First-principles data

## zinc blende SiC, As_C defect, +1 charge state, 1 × 10²⁰ defects per cm³, excluding phonon scattering by free carriers
r²SCAN + T-matrix and Boltzmann transport results
remark: this method missed its lab check on dopants that give free carriers; the defect's scattering is probably a little low; may not be converged in the phonon mesh
loss of lattice thermal conductivity (LTC) at 300 K: 55 %
extra thermal resistivity at T = 300 K: 2.5 m K/kW